an independent-particle absorption spectrum (r²SCAN, shifted to HSE06's gap) run on perovskite CsCdF₃, gap: HSE06, wavelength: 589, thickness: 500 (remark: on HSE06's gap) finished: linear absorption coefficient at a wavelength of 589 nm = 0.00 per μm, theoretical maximum solar cell efficiency for a film 500 nm thick = 0.0 %, RI at 589 nm = 1.58, Δn at 589 nm = 0.000, Abbe number = 72.5
r²SCAN with independent particles and HSE06's gap run on Ca₆Ga₇Nb₃O₂₄ in R3̄c finished: linear absorption coefficient at a wavelength of 589 nm = 0.00 per μm